Calculated properties

| Formula | Symmetry | System | Functional | Remark | Result |
|---|---|---|---|---|---|
| gas-phase dissociative electron attachment e⁻ + FeCp(SiH3)(CO) → FeCp(CO) + SiH3⁻ | - | - | ωB97M-V//ωB97X-D3(BJ) | not checked against measurements | thermochemical threshold energy at 0 K 0.58 eV |
| an adlayer of CH3CH(CH3)O on Al-terminated Al3Ti(110) | - | 1.4 nm² cell | optB88-vdW//rev-vdW-DF2 | not checked against measurements; the surface itself rearranges; may be far too high, as forms that rebuild the surface were set aside | mean formation energy per adsorbate (6.4 per nm², against CH4(g), H2O(g) and H2(g)) 1.16 eV |
| bare Mo(110) slab | - | MoO2Cl2 adsorbed on a full inhibitor layer of (dimethylamino)trimethylsilane (bound by SiMe3(NMe2) → SiC5H14N* + ½ H2; 2.0 per nm²), less one molecule per cell,, 1.54 nm² cell | transition-state theory on rev-vdW-DF2//r2SCAN+rVV10 | not checked against measurements; with estimated vibrations | Arrhenius activation energy of molecular desorption (400 °C) 4.93 eV; log10 of the rate constant of molecular desorption in s⁻¹ (250 °C) -29.3; log10 of the rate constant of molecular desorption in s⁻¹ (400 °C) -18.7; log10 of the rate constant of molecular desorption in s⁻¹ (550 °C) -12.0 |
| titanium monocarbide | Fm$\bar{3}$m, #225 | W hopping between interstitial positions | RPBE on r2SCAN geometries | not checked against measurements; a lower, disordered structure isn't counted | migration barrier (in all three dimensions) 1.73 eV; solution energy at the highest saddle (against bulk W) 10.26 eV; energy of the true interstitial above the lowest form, where it takes a host atom's site 1.28 eV; migration barrier as a true interstitial, never resting on a host atom's site 1.25 eV |
| gas-phase dissociative electron attachment e⁻ + Zn(tBu) → Zn + tBu⁻ | - | - | r2SCAN-D4//ωB97X-D3(BJ) | not checked against measurements | thermochemical threshold energy at 0 K 0.50 eV |
| amorphous In-Ga oxide (In:Ga = 1:2) | - | O atom (bonded to 1 In and 2 Ga at 1.84 to 2.07 Å), defect-free, quenched sample 1 | LAK on r2SCAN geometries | such values missed their lab check; a learned potential made the glass | quadrupole coupling C_Q of ¹⁷O 5.27 MHz |
| Ru(dmbd)(CO)3 adsorbed on Al-terminated RuAl(100) precovered with 4.3 C2H5 per nm² | - | 1.61 nm² cell, dmbd: 2,3-dimethylbutadiene | rev-vdW-DF2 | - | longest Ru-C bond length within the adsorbate 2.23 Å; longest C-C bond length within the adsorbate 1.50 Å; longest C-O bond length within the adsorbate 1.16 Å |
| gallium(III) arsenide | F$\bar{4}$3m, #216 | 30° Shockley partials, Burgers vector 1/6⟨112⟩, line along ⟨110⟩, glide plane (111), core structure: glide set, with its core atoms paired along the line, dipole array with cores 19 Å apart | r2SCAN meta-GGA | not checked against measurements | shortest Ga-As bond (at the As core) 2.40 Å; longest Ga-As bond (at the As core) 2.56 Å; As-As bond length (at the As core) 2.53 Å |
| N on O's site in amorphous In-Ga oxide (In:Ga = 3:1) | - | at an O site originally bonded to Ga at 1.85 Å, In at 2.17 Å, In at 2.31 Å, In at 2.32 Å | HISS | a learned potential made the glass; not checked against measurements, and a related check on crystals missed; one site in one model; includes a lasting rearrangement of the glass | transition level below conduction band (+1/-1) 0.95 eV; transition level above valence band (+1/-1) 2.23 eV |
| gas-phase DEA reaction TiF$_2$(NH$_2$) + e⁻ → TiF(NH$_2$)⁻ + F | - | - | ωB97M-V//ωB97X-D3(BJ) | not checked against measurements | thermochemical threshold energy at 0 K 5.76 eV |
| gallium(III) nitride | - | $\mathrm{Ti_{i}}$ center, charge +3, spin 1/2, about Cs symmetry, nucleus: N with 1 Ti at 1.83 Å and 3 Ga at 1.98 to 2.05 Å, 1.83 Å from the atom with the most spin | PBEsol on HSE06 geometries | - | isotropic ¹⁴N hyperfine coupling a -3.45 MHz; axial ¹⁴N hyperfine coupling b (A∥ = a + 2b) 0.69 MHz; quadrupole coupling eQVzz/h of ¹⁴N -1.87 MHz; net spin on the atom (in its Voronoi cell) -0.020 electrons |
| bare Cu(111) | - | reaction AlMe2(OiPr) → C5H12AlO* + H* (by C-H scission; AlMe2(OiPr) = isopropoxodimethylaluminium) at a full inhibitor layer of acetic acid (bound by AcOH → C2H3O2* + ½ H2; 6.7 per nm²), 1.48 nm² cell, gas at 10 Pa | transition-state theory on r2SCAN+rVV10 | not checked against measurements; the inhibitors move aside, over an unknown barrier; with estimated vibrations | log10 of the prefactor of the reaction from the adsorbed state in s⁻¹ (250 °C) 13.3; log10 of the rate constant of the reaction from the adsorbed state in s⁻¹ (250 °C) -2.7 |
| V_O defect in the interface region of a-Hf$_{0.5}$Zr$_{0.5}$O$_2$ on a-SiO$_2$ | - | 3.1 Å into the amorphous SiO2 from interface 1, at a site bonded to 2 Si | HSE06 hybrid DFT | one site in one model; a nearby site is lower; a lower state of another sort isn't counted; not converged with the cell's size; this method missed its lab check | effective correlation energy U (charge +1) -1.22 eV |
| H$_2$O$_2$ on an amorphous SiO$_2$ surface with an Si-CH$_3$ density of 4.1 nm⁻² | - | coverage 0.69 per nm², intact | r2SCAN+rVV10 | one small patch, and a learned potential made the glass; at best metastable, as a reacted form is lower in r2SCAN+rVV10 | net Bader charge on the adsorbate -0.03 e; vacuum level shift on adsorption 0.20 eV |
| Ta_6 supported on single-layer h-BN | - | lowest flat-lying form | r2SCAN+rVV10 | - | shortest Ta-Ta distance within the cluster 2.38 Å; shortest distance to a surface N atom 2.18 Å; net Bader charge on the cluster 1.95 e; net Hirshfeld spin moment on the cluster 1.9 μB; adhesion energy against the free cluster frozen in this shape (positive if bound) 5.67 eV |
| PH$_2$* on Ir(111) | - | - | optB88-vdW//rev-vdW-DF2 | the same calculation in rev-vdW-DF2 missed its lab check | formation energy (against PH3(g) and H2(g)) -2.08 eV |